First-principles data

1. 6-layer WSe2 stacked AbA BcB CaC BcB CaC BcB from bottom to top, sites lettered from the bottom, anions in capitals: optB86b-vdW (remark: not checked against measurements; sensitive to the choice of valence shells) spacing between the facing atomic planes of layers 1 and 2 (from the bottom) 3.196 Å, spacing between the facing atomic planes of layers 2 and 3 (from the bottom) 3.196 Å, spacing between the facing atomic planes of layers 3 and 4 (from the bottom) 3.197 Å, spacing between the facing atomic planes of layers 4 and 5 (from the bottom) 3.197 Å, spacing between the facing atomic planes of layers 5 and 6 (from the bottom) 3.196 Å
2. a 4-layer stack of GaS in AbbA CaaC AccA CaaC stacking, sites lettered from the bottom, anions in capitals: rev-vdW-DF2 (remark: not checked against measurements) spacing between the facing atomic planes of layers 1 and 2 (from the bottom) 3.123 Å, spacing between the facing atomic planes of layers 2 and 3 (from the bottom) 3.155 Å, spacing between the facing atomic planes of layers 3 and 4 (from the bottom) 3.161 Å
3. 6-layer MoS2 in the AbA CaC AbA BcB CaC AbA stacking sequence, sites lettered from the bottom, anions in capitals: r2SCAN+rVV10 spacing between the facing atomic planes of layers 1 and 2 (from the bottom) 3.105 Å, spacing between the facing atomic planes of layers 2 and 3 (from the bottom) 3.095 Å, spacing between the facing atomic planes of layers 3 and 4 (from the bottom) 3.092 Å, spacing between the facing atomic planes of layers 4 and 5 (from the bottom) 3.095 Å, spacing between the facing atomic planes of layers 5 and 6 (from the bottom) 3.104 Å